First-principles data

According to DD-RSH-CAM, a silicon substitutional on zirconium in HfZrO4 in P-1 (chemically ordered alloy) has a nearest-neighbour distance dNN of Si (neighbour: O), charge +4 of 1.67 angstrom, a magnitude of the Si displacement from its lattice site for defect charge +4 of 0.58 angstrom, a nearest-neighbour distance dNN of Si (neighbour: O), charge +2 of 1.64 angstrom, a magnitude of the Si displacement from its lattice site for defect charge +2 of 0.65 angstrom, a nearest-neighbour distance dNN of Si (neighbour: O), charge 0 of 1.63 angstrom and a magnitude of the Si displacement from its lattice site for defect charge 0 of 0.54 angstrom.
According to optB88-vdW//rev-vdW-DF2, cyclo[CH(CH2CH3)CH2CH2CH2CH2CH2]* on Mo(321) (remark: the same calculation in rev-vdW-DF2 missed its lab check on binding energies) has a Gibbs adsorption energy within the harmonic approximation at 200 °C and 10 Pa of 0.24 eV, a Gibbs adsorption energy within the harmonic approximation at 300 °C and 10 Pa of 0.51 eV and a Gibbs adsorption energy within the harmonic approximation at 400 °C and 10 Pa of 0.77 eV.
At the r2SCAN+rVV10 level, the nonpolar Pbcn phase of HfO2 with 3.12% of the cations replaced by Y, 3.12% by Gd and 1.56% of the O atoms removed for charge neutrality (relaxed lattice parameters and positions (zero stress), one Hf30YGdO63 SQS, no configurational averaging) shows an effective coordination number around Y of 5.9, a d_mean(Y), bond length of 2.236 angstrom, an effective coordination number around Hf of 5.7, a d_mean(Hf), bond length of 2.078 angstrom, an effective coordination number around Gd of 5.2 and a d_mean(Gd), bond length of 2.269 angstrom.
At the DFT-r2SCAN level, Al on Hf's site next to interstitial H in monoclinic HfO2 in P21/c (charge 0, C1 symmetry, local vibrational mode: the highest of 2, mainly a stretch of O-H) shows a H→D isotope shift of the defect's harmonic vibrational frequency of -989.2 cm⁻¹, a ν(H)/ν(D) (harmonic, H → D at the defect) of 1.376 and a Δω_harm (¹⁶O → ¹⁸O at an O site 0.97 Å from the defect H) of -11.2 cm⁻¹.
According to B3LYP-D4/C-PCM, the fifth transition state in the aqueous cleavage of the Si-O bond of SiF3-OGe(OH)3 (a cluster model of SiGe's oxide) by H3PO4 (3 further explicit waters, etchant at 1 mol/L, associative path; at this point: Si-O breaks) has a r(Si–O_leaving) of 3.095 angstrom and an unsigned wavenumber of the imaginary mode of 33 cm⁻¹.
According to DFT-r2SCAN, an O atom (bonded to 2 Ga and 1 Zn; 3.90 Å from the defect) at an O vacancy holding one H (charge -1; as H on metal; the missing O was bonded to 3 Ga; nearest metals Ga at 1.6 Å, Ga at 1.8 Å, Ga at 2.1 Å, Ga at 3.4 Å and Ga at 3.4 Å) in amorphous gallium zinc oxide with an atomic Ga:Zn ratio of 5:1 (remark: not checked against measurements; a learned potential made the glass; metals trap two of the electrons, and in HSE06 such forms are almost never as stable as charge +1; without the cell's charged background, about 0.2 eV higher per unit of positive charge; with the core hole its sign may differ) has an O 1s binding energy shift in the initial-state approximation, relative to the O mean in the pristine film of -0.04 eV and an initial-state O 1s core-level shift (CLS) from the same atom's binding energy in the pristine structure of 0.03 eV.
At the ωB97M-V//ωB97X-D3(BJ) level, the AlH3⁻ + PH3 channel of dissociative attachment to AlH3(PH3) in the gas phase (remark: not checked against measurements) shows a 0 K thermochemical limit for the reaction of 0.27 eV.
According to harmonic transition-state theory on r2SCAN+rVV10//rev-vdW-DF2, the reaction Ir(acac)(CO)2* + O* → Ir(CH3C(O)CC(CH3)O)(CO)2* + OH* on Ir(111) precovered with 7.4 O per nm² (1.61 nm² cell, acac: acetylacetonate) (remark: the same calculation in rev-vdW-DF2 missed its lab check on clean surfaces' barriers; may be too fast, as any rise to the separated fragments isn't counted) has a log₁₀(k1/s⁻¹), forward step, per site with θ = 1 for each adsorbed reactant, T = 200 °C of -3.6, a log₁₀(k1/s⁻¹), forward step, per site with θ = 1 for each adsorbed reactant, T = 300 °C of -1.0 and a log₁₀(k1/s⁻¹), forward step, per site with θ = 1 for each adsorbed reactant, T = 400 °C of 0.9.
At the LAK on r2SCAN geometries level, an H atom (neighbours Zn at 1.70 Å (which has 2 O), Zn at 1.71 Å (3 O); nearest O at 2.91 and 2.93 Å) at an O vacancy holding two H (charge +1; as two H on metals; the missing O was bonded to 4 Zn; nearest metals Zn at 1.7 Å, Zn at 2.0 Å, Zn at 2.5 Å, Zn at 3.2 Å and Zn at 3.5 Å) in amorphous indium zinc oxide with an atomic In:Zn ratio of 1:3 (remark: a learned potential made the glass; the structure isn't a minimum in HSE06; this form is never the stable one in HSE06) shows an isotropic ¹H HFCC of 21.1 MHz, a principal value of A(¹H) with the smallest magnitude of 19.0 MHz, a middle eigenvalue of the ¹H hyperfine matrix (ordered by magnitude) of 21.1 MHz and a ¹H hyperfine coupling tensor principal component (largest in magnitude) of 23.2 MHz.
At the LAK on r2SCAN geometries level, an In atom (bonded to 5 O and 1 H; to 5 O without the defect; 1.90 Å from the defect) at interstitial H (charge -1; as H on metal; nearest metals Zn at 1.8 Å, In at 1.9 Å, Zn at 2.7 Å, Ga at 2.7 Å and In at 2.8 Å) in a-InGaZnO4 at a low density of 5.24 g/cm³ (remark: such values missed their lab check, which had only other elements; a learned potential made the glass; usually not the lowest form at this charge; includes a lasting rearrangement of the glass; the sign means little, as η is near 1) shows a ¹¹⁵In NMR quadrupolar coupling parameter C_Q of 185 MHz.
At the harmonic transition-state theory on r2SCAN+rVV10//rev-vdW-DF2 level, the reaction MoCpN* → MoN* + (Cp)* on Mo/N-terminated β-Mo2N(001) (remark: the same calculation in rev-vdW-DF2 missed its lab check on barriers; DFT didn't follow the whole path) shows a base-10 logarithm of the forward reaction rate constant in s⁻¹ at 200 °C of 2.3, a base-10 logarithm of the forward reaction rate constant in s⁻¹ at 300 °C of 4.1, a base-10 logarithm of the forward reaction rate constant in s⁻¹ at 400 °C of 5.3 and a common logarithm of the rate constant of the back reaction in s⁻¹ per site, at 300 °C and unit coverages of 10.5.
According to LAK, SrNi3Ge2 in P63/mmc (r2SCAN structure) has an average Fermi velocity of 6.30 ×10⁵ m/s.
At the DFT-PBEsol level, vacancy-mediated silicon diffusion on the gallium sublattice in monoclinic Ga2O3 (path: the lowest for long-range travel within one plane, charge -2) (remark: depends on the cell's size; not checked against measurements) shows a migration energy barrier of 3.14 eV.
According to transition-state theory with Eckart tunneling on ωB97M-V//ωB97X-D3(BJ), the gas-phase silylation ZrCl4 + SiHCl3 → Zr(SiCl3)Cl3 + HCl (remark: not checked against measurements) has a common logarithm of the limiting high-pressure reaction probability per collision at 100 °C of -32.5, a common logarithm of the limiting high-pressure reaction probability per collision at 200 °C of -26.7, a common logarithm of the limiting high-pressure reaction probability per collision at 300 °C of -22.9 and a common logarithm of the limiting high-pressure reaction probability per collision at 400 °C of -20.2.
At the RPBE ΔSCF on r2SCAN+rVV10 geometries level, an O atom (in ClMoO2; bonded to Mo, and to Cu of the surface; one of 2 alike) of the adsorbed product of the step MoO2Cl2 → MoO2Cl* + Cl* on adsorbate-free Cu(111) (at a coverage of 1.14/nm²) (remark: its lab check passed, but had no case like this; the product may have lower forms) shows an O 1s BE (vs. EF, one-point calibration to experiment) of 530.08 eV.
At the harmonic transition-state theory on r2SCAN+rVV10//rev-vdW-DF2 level, the reaction CH3CHCHC* → CH2CHCHC* + H* on Al-terminated γ-TiAl(110) (remark: the same calculation in rev-vdW-DF2 missed its lab check on barriers; the slab's lower magnetic state isn't used) shows a base-10 logarithm of the forward reaction rate constant in s⁻¹ at 200 °C of 0.7, a base-10 logarithm of the forward reaction rate constant in s⁻¹ at 300 °C of 2.8, a base-10 logarithm of the forward reaction rate constant in s⁻¹ at 400 °C of 4.2 and a common logarithm of the rate constant of the back reaction in s⁻¹ per site, at 300 °C and unit coverages of 1.2.
At the r2SCAN+rVV10 level, an AbA CaC BcB CbC stacked WSe2 multilayer (layer number N = 4) (registry given bottom first, anions in caps) (remark: not checked against measurements) shows a site-averaged electrostatic potential difference φ_2 − φ_1 (layers indexed bottom to top) of 54.8 mV, an interlayer electron transfer from layer 1 up to layer 2 of -1.49 ×10¹² cm⁻², a site-averaged electrostatic potential difference φ_3 − φ_2 (layers indexed bottom to top) of 48.3 mV, an interlayer electron transfer from layer 2 up to layer 3 of -1.46 ×10¹² cm⁻², a site-averaged electrostatic potential difference φ_4 − φ_3 (layers indexed bottom to top) of -6.8 mV and an interlayer electron transfer from layer 3 up to layer 4 of 0.10 ×10¹² cm⁻².
According to rev-vdW-DF2, the reaction Pt(CH3)3Cp(g) + SiH2I2(g) → PtSi(s) + CpH(g) + 3/2 C2H4(g) + H2(g) + 2 HI(g) (remark: this method missed its lab check, putting depositions too far uphill) has an electronic energy change of the reaction, ΔE of 0.02 eV, a thermodynamic driving force as ΔG of reaction at 200 °C, each gas at 1 bar of -2.40 eV, a thermodynamic driving force as ΔG of reaction at 300 °C, each gas at 1 bar of -2.83 eV and a thermodynamic driving force as ΔG of reaction at 400 °C, each gas at 1 bar of -3.26 eV.
At the r2SCAN+rVV10 level, the reaction Si-N + H2S → Si-SH + H-N of one molecule with one Si-N bond in vitreous Si3N4 (one typical site, d(Si–N) = 1.65 Å, ∠Si–N–Si = 129°, attacked Si coordination 4 N, leaving N coordination 2 Si, molecule not yet present) (remark: a learned potential made the glass) shows an attacked-Si Bader charge of 3.11 e and a Bader charge q(N) of the leaving atom of -2.23 e.
According to HSE06 ΔSCF on r2SCAN+rVV10 geometries, a Hf atom (in C4H11HfO3; bonded to 3 O, and to 2 O of the surface) of the adsorbed product of the step O-Hf(OEt)3* + H2O → O-Hf(OH)(OEt)2* + EtOH (earlier: Hf(OEt)4 monomer binds at O-H and loses OEt as EtOH) on low-cristobalite SiO2 (101) facet terminated by single silanols at 4.9/nm² (at a coverage of 0.61/nm²) (remark: its lab check passed, but had no case like this; its calibration, in a metal, may not carry over; the product may have lower forms; less sure for a transition metal in a compound) has a binding energy Eb of the hafnium 4f7/2 level with respect to the vacuum level of the surface without adsorbates (calibrated to one measured line) of 22.29 eV.
According to optB88-vdW//rev-vdW-DF2, the reaction Al(N(CH3)2)2* + RuCl4* → Al(N(CH3)2)2Cl* + RuCl3* on Al-terminated RuAl(100) (remark: this method puts whole depositions too far uphill; a bond is so stretched that an adsorbate may be little more than its pieces) has a reaction energy with each species adsorbed separately of -0.86 eV.
At the DFT-r2SCAN level, S substituting for Al at the metastable form of the coincidence interface of NiAl(110) with N-terminated wurtzite AlN(000-1) (one solute atom per 0.93 nm², matched at 8:11 surface cells, rotated by 12.4°, AlN strained by 3.7% and -2.7%) (remark: this method missed its lab check; an idealized interface, with no sites tried inside the AlN; the clean interface may be only metastable; the conductor would break within itself first; the fracture surfaces are metastable) shows a solute-induced change in the work of separation per solute atom in the Rice-Wang model, solute on the NiAl side after fracture (negative = embrittling) of -1.49 eV and a change in work of separation per unit area, solute on the NiAl fracture surface of -0.26 J/m^2.
According to DFT-PBEsol, Sm-doped polar orthorhombic HfO2 (Pca2₁) with Sm on 6.25% of cation sites and charge-compensating vacancies on 1.56% of O sites (relaxed lattice parameters and positions (zero stress), one Hf30Sm2O63 SQS, no configurational averaging) (remark: not checked against measurements) has an a of 5.250 angstrom, a unit-cell parameter b of 5.038 angstrom and a c of 5.077 angstrom.
According to RPBE//r2SCAN+rVV10, the reaction WF5* → WF4* + F* (further dissociation; following WF6 → WF5* + F*; the grafted W is bonded to four W of the surface) on pristine W(110) surface (periodic surface cell, 1.13 nm²) (remark: not checked against measurements) has a reaction energy of -0.60 eV and a reaction energy for forming the product at the most favorable site found of -0.60 eV.